formula & space group & system & functional & remark & result \\
\hline
In5Ga3Te2Se6 & Cm & sheet, 1 layer & PET-OMAD-S+D3(BJ) (machine-learned potential) & - & cleaving energy 0.48 J/m2 \\
monoclinic hafnium germanate & C2/c & neutral oxygen interstitial (O_i), 24-atom cell, chemical potentials of the pure elements & MS2 & doubtful: it includes the strain energy of another functional's geometry & formation energy E_f 2.17 eV \\
tetragonal Ta3Au2 & I4/mmm & neutral gold monovacancy (V_Au), cell size N_atoms = 25 & r2SCAN+SOC & - & electronic density of states near the Fermi level (within about 0.4 eV) 0.590 states/eV per atom \\
tetragonal FeIr2Rh & I4/mmm & (100) facet, 3.8-Å-thick slab & PBEsol & - & vacuum work function 5.29 eV \\
Ca3Pd2Sn3 & C2/m & - & r²SCAN & - & ΘD (elastic) 243.5 K \\
cubic ScZrIrAg & F-43m & (110) facet, 7.0-Å-thick slab & r2SCAN+SOC & - & surface formation energy 1.39 J/m2 \\
2H-SiC & P63mc & H substituting for Si, 1 in 24 & PBEsol+D3 & - & total spin moment per cell 1 μ_B; maximum local spin moment 0.199 μ_B \\
RuPt3 & P4/mmm & (110) surface, 9.7 Å film & r²SCAN & - & surface formation energy 2.38 J/m2 \\
monoclinic La4Co2Zn3 & P2/m & - & MACE-MPA-0 (machine-learned potential) & - & G_Hill 20.45 GPa; Young's modulus (Voigt–Reuss–Hill average) 53.46 GPa; Hill-averaged Poisson ratio 0.307; longitudinal sound velocity vl (polycrystalline) 3.289 km s⁻¹; aggregate shear-wave velocity VS 1.736 km s⁻¹; ΘD (elastic) 201.3 K \\
trigonal TeAsCl & P3m1 & nanosheet, 1-layer-thick film & PET-MAD-S 1.6+D3(BJ) (machine-learned potential) & - & cleaving energy 0.40 J/m2 \\
Ca2Ir3ZnGa4 & P-4m2 & Cd substituting for Ga (site 2 of 3), 1 in 16 & SG4 & doubtful: it includes the strain energy of another functional's geometry & substitution energy 1.47 eV \\
WCr3 & P4/mmm & neutral Cr vacancy (next to 8 Cr), 32-atom cell & r²SCAN & doubtful & average outward displacement of the defect's nearest neighbors -0.008 angstrom; maximum displacement of a host atom from its unrelaxed position 0.021 angstrom \\
HfCu4Zn4 & I4/mmm & (100) surface, 16.8 Å film & PBEsol & - & surface formation energy 1.69 J/m2 \\
vacancy-ordered double perovskite rubidium hexachlorostannate & - & strontium incorporated on the rubidium sublattice (Sr_Rb), substituted fraction x = 1/8 & PBEsol+D3(BJ) & doubtful: it includes the strain energy of another functional's geometry & substitution energy -1.03 eV \\
tetragonal Zr5MoRh4 & P4/mmm & (110) facet, 7.0-Å-thick slab & PBEsol & - & electronic density of states near the Fermi level (within about 0.2 eV) 0.907 states/eV per atom \\
Ti3Ru2Pt & P4/mmm & (101) surface, 11.7 Å film & r2SCAN+rVV10+SOC & - & surface formation energy 2.83 J/m2 \\
orthorhombic ScIrGa & Pnma & - & HSE06 & - & electronic density of states near the Fermi level (within about 0.4 eV) 0.414 states/eV per atom \\
BaCaCo2O5 & P4/mmm & - & PET-OMat-S (machine-learned potential) & - & V/N 12.8 Å3/atom \\
monoclinic HfSnSe2Te2 & C2/m & (100) facet, 6.2-Å-thick slab & PBEsol & - & mean NN distance 2.775 angstrom; film thickness (nucleus to nucleus) 3.619 angstrom; shortest interatomic distance 2.664 angstrom \\
tetragonal Sr2MgAu4Ge3 & P-4m2 & - & r²SCAN & - & electronic density of states near the Fermi level (within about 0.4 eV) 0.383 states/eV per atom \\
PdNi3Ga3Al & R3 & neutral Pd-on-Al antisite, 32-atom cell & r2SCAN+rVV10 & - & electronic density of states near the Fermi level (within about 0.4 eV) 0.432 states/eV per atom \\
tetragonal K2Ca2SbBi & P4mm & germanium incorporated on the bismuth sublattice (Ge_Bi), substituted fraction x = 1/4 & PBEsol & - & theoretical maximum gap around the Fermi energy 0.896 eV; theoretical highest occupied to lowest unoccupied eigenvalue gap 0.000 eV \\
monoclinic Au3Sb2 & P21/c & - & MVS & - & electronic density of states near the Fermi level (within about 0.4 eV) 0.334 states/eV per atom \\
Zr2InGa2 & P4/mbm & neutral Zr vacancy, 30-atom cell & r2SCAN+SOC & - & electronic density of states near the Fermi level (within about 0.4 eV) 0.409 states/eV per atom \\